PaRb3S4 in Cmmm by r²SCAN+rVV10 -> hole effective mass along the c axis 1.1 mₑ, hole effective mass along the b axis 1.2 mₑ, a-axis hole effective mass 1.8 mₑ
Ir3Nb2Mg2 in R-3m by r²SCAN -> reflectance trough wavelength 420 nm, reflectivity at the dip 46 %